{"compound": "Y2Ge", "space_group": "I4/mmm", "method": "r2SCAN", "remark": "the magnetic order is undecided", "magnetization M [μ_B/atom]": 0.15}